First-principles data

Within r²SCAN+U, rhombohedral PuIn$_{2}$RbBr$_{6}$ (R3) is found to have a plutonium site moment of 4.81 μB.

Within r²SCAN+rVV10, orthorhombic Ag$_{2}$Sr$_{3}$Sb$_{3}$ (Cmcm) is found to have a L* (CIELAB colour) of 67, an a* (CIELAB colour) of 3, a CIE 1976 b* coordinate of -9 and a CIELAB chroma C* of 9.

Within DFT-r2SCAN, Eu2Be2SiO7 (P-421m) is found to have a mean Bader charge on europium atoms of 2.14 e, a mean Bader charge on beryllium atoms of 1.76 e, a mean Bader charge on silicon atoms of 3.32 e and a mean Bader charge on oxygen atoms of -1.59 e.

Within DFT-r2SCAN, orthorhombic PdRh$_{5}$Y$_{6}$ (Cmmm) is found to have an yttrium 4d occupation number per atom of 2.0, a mean energy of the filled yttrium 4d states measured from the Fermi level of -2.56 eV, a rhodium 4d occupation number per atom of 8.4, a mean energy of the filled rhodium 4d states measured from the Fermi level of -2.47 eV, a palladium 4d occupation number per atom of 9.3 and a mean energy of the filled palladium 4d states measured from the Fermi level of -3.56 eV.

cubic PdMgAs (F$\bar{4}$3m) was studied in DFT-r2SCAN, where its unscreened intraband plasma energy equals 5.93 eV, its first (lowest) plasmon energy equals 2.17 eV, its extent of the optically clear region above the plasmon energy equals 0.00 eV, its −ε′/ε″ (633 nm) equals 1.5, its solar energy absorption of an opaque layer equals 40 % and its VLT (10 nm film) equals 78 %.

tetragonal Ga$_{5}$CoCa (P4/mmm) was studied in DFT-r2SCAN, where its principal component of the electric field gradient at the calcium site equals 0.19 ×10²¹ V/m², its Ca quadrupolar asymmetry parameter η$_{Q}$ equals 0.00, its abs(C$_{Q}$) for Ca equals 0.184 MHz, its frequency of the uppermost Ca NQR line equals 0.039 MHz, its principal component of the electric field gradient at the cobalt site equals -0.97 ×10²¹ V/m² and its Co quadrupolar asymmetry parameter η$_{Q}$ equals 0.00.

HfRh4Zn2Ga (P4/mmm) was studied in DFT-r2SCAN, where its single-crystal elastic constant C11 equals 321 GPa, its single-crystal elastic constant C12 equals 122 GPa, its single-crystal elastic constant C13 equals 163 GPa, its single-crystal elastic constant C33 equals 295 GPa, its single-crystal elastic constant C44 equals 102 GPa and its single-crystal elastic constant C66 equals 86.0 GPa.

Within r²SCAN+rVV10, monoclinic BiLaCs$_{2}$Se$_{4}$ (P2/m) is found to have a convex hull distance ΔE$_{hull}$ of 3 meV per atom, a cohesion energy of 3.90 eV atom⁻¹, a density of 5.57 g/cm³ and a SOC-corrected formation energy of -1.468 eV atom⁻¹.